Simulation summary

When a free-standing (001) film of 6 cation layers cut from polar orthorhombic (Pca21) ZrO2 (polar axis c, 1×2 cell, with 2 × (OH⁻ added on the positive face and H⁺ added on the negative face), doped with 2 La for Zr and 1 O vacancy per 53 Å² cell, dopants in the outermost cation layer at the polarization's positive face) is calculated with LDA on r2SCAN+rVV10 geometries (remark: not checked against measurements), the La dissolution energy from hexagonal-phase La2O3, with monoclinic ZrO2 as by-product is -0.737 eV per La.